Simulation summary

| formula | space group | functional | Hf-5d N(E_F) per eV per Hf atom | Ta-5d N(E_F) per eV per Ta atom | B-2p N(E_F) per eV per B atom |
|---|---|---|---|---|---|
| HfTa4B6 | Cmmm | DFT-r2SCAN | 0.18 | 0.29 | 0.041 |